* amorphous-phase InGaZnO₄, In atom (neighbours O at 2.05, 2.10, 2.17, 2.19 and 2.21 Å; nearest metal Ga at 2.97 Å; 2.49 Å from the defect) at an O vacancy (charge +1; the missing O was bonded to 3 In and 1 Zn; nearest metals In at 1.8 Å, Zn at 1.9 Å, In at 2.5 Å, In at 2.6 Å and Ga at 3.5 Å): r2SCAN (remark: a learned potential made the glass; this form is never the stable one in HSE06) s-projected atomic spin population (PAW sphere) -0.001 electrons, p contribution to the atom's net spin in its projector augmented-wave (PAW) sphere -0.001 electrons, d-projected spin population within the atomic PAW sphere 0.001 electrons
* amorphous oxide of Ga and Zn in the atomic ratio 5:1, O atom (neighbours Ga at 1.78 Å (which has 3 O), Ga at 1.90 Å (5 O), Ga at 2.00 Å (5 O); 3.18 Å from the defect) at an O vacancy (charge +1; the missing O was bonded to 2 Ga and 1 Zn; nearest metals Ga at 1.9 Å, Ga at 1.9 Å, Zn at 2.6 Å, Ga at 3.1 Å and Ga at 3.3 Å): r2SCAN (remark: a learned potential made the glass; this form is never the stable one in HSE06) s-projected atomic spin population (PAW sphere) 0.003 electrons, p contribution to the atom's net spin in its projector augmented-wave (PAW) sphere 0.062 electrons
* amorphous oxide with a metal composition of In:Ga:Zn = 1:3:6, Ga atom (neighbours O at 1.83, 1.86, 1.88 and 1.90 Å; nearest metal Zn at 2.94 Å; 4.5 Å from the defect) at an O vacancy (charge +1; the missing O was bonded to 4 Zn; nearest metals Zn at 1.9 Å, Zn at 2.0 Å, Zn at 2.8 Å, Zn at 2.9 Å and Zn at 3.2 Å): r2SCAN (remark: a learned potential made the glass; this form is never the stable one in HSE06) s-projected atomic spin population (PAW sphere) 0.002 electrons, p contribution to the atom's net spin in its projector augmented-wave (PAW) sphere 0.001 electrons, d-projected spin population within the atomic PAW sphere 0.001 electrons